Simulation summary

crystal & symmetry & case & theory & remark & result \\
\hline
InAl7N8 & Cm, no. 8 & Ru_In defect, alloy with an ordered atomic arrangement & r2SCAN with HSE06 band edges & - & most positive stable charge state 3 e \\
trigonal Te & P3121 & interstitial Zn & HSE06 & a lower state may be missing; a further charge may be stable; this method missed its lab check & most positive stable charge state 2 e; lower limit of the stable charge states 0.00 e \\